Calculated properties

| Compound | Symmetry | Method | Remark | ω_max(Γ) [cm⁻¹] |
|---|---|---|---|---|
| CrC | Fm-3m | r2SCAN | doubtful; without LO-TO splitting | 435 |